Simulation summary

Crystal, Symmetry, System, Method, N(E) within ~0.2 eV of EF [states/eV per atom], Strain-induced change in total energy [meV/atom], "Average in-plane normal stress (+ tensile, − compressive) [GPa]"
tetragonal Si3C, P-4m2, "ε_biax = +3.6% in the (001) plane, all other strains zero", DFT-r2SCAN, 0.051, 33.42, 9.523